Simulation summary

When an In atom (neighbours O at 2.14, 2.14, 2.17, 2.25, 2.28 and 2.47 Å; nearest metal Zn at 3.02 Å; 5.07 Å from the defect) at an O vacancy (charge +1; the missing O was bonded to 1 In and 2 Ga; nearest metals Ga at 1.7 Å, In at 2.2 Å, Ga at 2.5 Å, Zn at 3.0 Å and Ga at 3.5 Å) in reduced-density amorphous InGaZnO<sub>4</sub> (ρ = 5.53 g cm⁻³) is calculated with LAK on r2SCAN geometries (remark: a learned potential made the glass; it may ionize in a larger cell; this form is never the stable one in HSE06), the local s spin magnetization inside the PAW sphere is 0.002 electrons, the p-projected spin density integrated over the atomic PAW sphere is 0.001 electrons and the spin-up minus spin-down d occupation in the atom's PAW sphere is 0.000 electrons.